Calculated properties

monoclinic ordered Zr0.25Hf0.75O2 (Pm), on the lattice of ZrTi3O8; GGA-PBE; m_e*: 0.61 m_e
rock-salt calcium monosulfide (Fm-3m); r²SCAN; m_e*: 0.42 m_e
tetragonal yttrium orthoniobate (P-4m2); GGA-PBEsol (remark: doubtful); m_e*: 0.60 m_e
HfZrTiS6, sheet; LDA; m_e*: 0.51 m_e
orthorhombic Ti2N2O (Cmc21); GLLB-SC; m_e*: 1.02 m_e
1T-hafnium(IV) sulfide (P-3m1), -2% uniaxial strain along [1-100]; PBE+D3(BJ); m_e*: 0.49 m_e
rhombohedral ordered Ge1.5Si1.5N4 (R3); GGA-PBEsol; m_e*: 0.35 m_e
monoclinic caustic soda, +2% biaxial strain in the (001) plane; r²SCAN; m_e*: 0.50 m_e
Na2CO3 (C2/m), +3% biaxial strain in the (001) plane, other dimensions held; LDA; m_e*: 0.61 m_e
hexagonal ordered Na0.5Li0.5S (P63/mmc); RPBE; m_e*: 0.42 m_e
Sn4S5Se3 (R3m), -0.8% biaxial strain in the (0001) plane; GGA-PBE; m_e*: 0.31 m_e
SrAl2Se4 (Cccm); r²SCAN (remark: doubtful); m_e*: 0.55 m_e
β-quartz silicon(IV) oxide, +2.4% biaxial strain in the (10-10) plane; GLLB-SC (remark: doubtful: the differences between the cells may be largely numerical noise or rounding); m_e*: 0.56 m_e [observed: SiO2 (amorphous): electron mass 0.5 m_e (film, tunnelling effective mass, thermally grown thin oxide, Fowler-Nordheim tunnelling)]
trigonal Mg2Cd4S3Se3 (P3m1), at 6 GPa; GGA-PBEsol; m_e*: 0.15 m_e
CaMg2PBi (P3m1); LDA (remark: doubtful); m_e*: 0.34 m_e
rhombohedral ordered GaP0.25As0.75 (R3m); GGA-PBEsol; m_e*: 0.05 m_e [observed: GaP0.25As0.75 (alloy, F-43m): electron mass 0.15 m_e (5.7e+18 carriers per cm³, 300 K, n-type, reflectivity and Faraday rotation)]
rhombohedral CuInC2O6 (R-3); revPBE (remark: doubtful); m_e*: 0.74 m_e
Y2InGaO6 (P-6m2), -1% uniaxial strain along [11-20]; r²SCAN; m_e*: 0.41 m_e
monoclinic ordered Cd0.75Zn0.25Te (Cm), +1.5% biaxial strain in the (001) plane; GGA-PBEsol; m_e*: 0.06 m_e
palmierite-type Sr3P2O8, -1% uniaxial strain along [11-20]; GGA-PBEsol; m_e*: 0.44 m_e
tetragonal yttrium(III) oxide (P-421c); TPSS; m_e*: 0.51 m_e
monoclinic ZnCd2WN4 (Pc), +1.5% biaxial strain in the (001) plane; GLLB-SC; m_e*: 0.68 m_e
monoclinic SrAg4SnO4 (C2); r2SCAN+rVV10 (remark: doubtful); m_e*: 1.33 m_e
Zr3Se5S, sheet; GGA-PBEsol; m_e*: 0.38 m_e
trigonal Ga3Al3P2As4 (P3m1), +2.25% shear strain between [1-100] and [0001]; GLLB-SC (remark: doubtful); m_e*: 0.13 m_e
trigonal Al4In7GaN12 (P3m1); r²SCAN; m_e*: 0.12 m_e
trigonal MgCd2ZnO4 (P3m1); GGA-PBE; m_e*: 0.12 m_e
trigonal ordered MoS1.5Te0.5 (P3m1); r2SCAN+D3(BJ) (remark: doubtful: the gap is so narrow that the bands may be inverted); m_e*: 0.58 m_e
orthorhombic antimony selenide iodide (Pnma), -0.5% uniaxial strain along [100]; PBE+D3(BJ); m_e*: 0.26 m_e
orthorhombic gallium orthovanadate (Cmmm); rSCAN; m_e*: 0.82 m_e
SrPdF4 (I4/mcm); GGA-PBE; m_e*: 1.86 m_e
monoclinic Sc4InGaN6 (C2/m); GGA-PBEsol; m_e*: 0.40 m_e